Computed values

crystal  space group  case  method  remark  result  experiment
BiMo2O12Sc3  P2/c  temperature: 300  Boltzmann equation in PET-MAD, on a structure that the potential relaxed and DFT didn't  -  mean LTC at 300 K (phonon Boltzmann equation, machine-learned force field) 1.66 W/(m·K); lattice thermal conductivity along the most conductive direction at 300 K from the Boltzmann transport equation with a machine-learned potential 2.03 W/(m·K); min. principal κL (300 K, BTE, MLIP) 1.37 W/(m·K); ratio of maximum to minimum directional lattice thermal conductivity at 300 K from the Boltzmann transport equation with a machine learning interatomic potential 1.48; isotropic average of κl at 300 K in the absence of isotopic disorder (MLFF-based Boltzmann transport calculation) 1.67 W/(m·K); average phonon broadening relative to mode frequency at 300 K from the BTE with a machine-learning force field 4.28 %  -
CoNi8  I4/mmm  (301) surface  r²SCAN  -  electron work function 4.94 eV  -
Ga12Ho4Ni  Im-3m  -  linear response in r2SCAN  -  EPC constant λ 0.25  -
MgB2C2  Pnnm  -  HSE06  -  calculated band gap 2.25 eV  -
HfP2O6  P21  -  r²SCAN  -  shear modulus 38 GPa; E 92 GPa  -
ScSbO4  Pnc2  -  r²SCAN  -  degree of cancellation of the positive thermal expansivity contribution by negative-γ phonon modes at T = 300 K (r2SCAN meta-GGA) 5 %; mean linear thermal expansion coefficient at 300 K within the full quasi-harmonic approximation (r2SCAN) 4.3 10⁻⁶/K  -
MoO4Sr  P21/c  -  r2SCAN+U  -  ΔEf -2.59 eV/atom  MoO4Sr (tetragonal, I41/a): formation enthalpy = -1559 kJ/mol
Bi2CaSn  I-42d  (102) surface  r²SCAN  -  surface energy per unit area 0.19 J/m^2  -
CuO3Pt2  Cccm  -  r2SCAN+rVV10  -  max. atomic moment 0.58 μB; μ0M 0.00 T; magnetic energy difference ΔE = E_other − EFM (lowest-energy other order) -35 meV per magnetic atom  -
Al2GeNi2Si  Pnma  compare: mixture  LDA against the same mixture relaxed again  -  formation energy with respect to competing phases (LDA) 14 meV per atom  -
Nd4O12Ti3  R-3  -  HSE06  4f levels left out  calculated minimum direct band gap 4.57 eV  -
N4Tb5Y  Cm  -  r²SCAN  -  shear modulus 72 GPa; E 179 GPa  -